Q: What does r2SCAN give for Nb<sub>8</sub>Ni<sub>3</sub>Ru intermetallic in C2/m (remark: doubtful: the cell and its end members may not have kept one structure)?
A: The energy of mixing from Nb2Ru and Nb2Ni in the I4/mmm structure is 43.48 meV/atom.

Task: estimate the r2SCAN result for Nb<sub>8</sub>NiRu<sub>3</sub> intermetallic in C2/m (remark: doubtful: the cell and its end members may not have kept one structure).
Answer: energy of mixing from Nb2Ru and Nb2Ni in the I4/mmm structure 56.47 meV/atom